Computed values

Q: What does r²SCAN+rVV10 give for a supported Ni_4 cluster on a single layer of MoTe2 (most stable of the structures adsorbed flat) (remark: an atom lies within the surface; the flat form isn't level)?
A: The r_min(Ni-Ni) within the cluster is 2.49 Å, the d_min to surface Mo is 2.28 Å, the total Bader charge of the cluster is -0.95 e, the Hirshfeld net spin population N↑ − N↓ of the cluster is 0.0 μ_B and the adhesion energy from a single-point free-cluster reference at the supported geometry (positive if bound) is 9.84 eV.

Q: What does r²SCAN+rVV10 give for Ni_5 on hydroxylated monoclinic HfO2(-111), terminal OH density 2.3 nm⁻², bridging OH density 2.3 nm⁻² (most stable of the structures adsorbed flat)?
A: The r_min(Ni-Ni) within the cluster is 2.23 Å, the d_min to surface O is 1.89 Å, the total Bader charge of the cluster is 0.45 e, the Hirshfeld net spin population N↑ − N↓ of the cluster is 4.1 μ_B and the adhesion energy from a single-point free-cluster reference at the supported geometry (positive if bound) is 5.94 eV.